Calculated properties

At the PW91 level, the (110) surface of γ-CuBr (F-43m) (3.9 Å film) shows a calculated electronic band gap of 1.9 eV. Experimentally, bulk CuBr (zincblende, F-43m) has a band gap of 2.98 eV.
According to HSE06@PBE, rhombohedral Ge1 O6 Sn1 Zn2 (R3, no. 146) has a calculated maximum gap around the Fermi energy of 3.910 eV and a calculated energy gap between occupied and unoccupied states of 3.910 eV.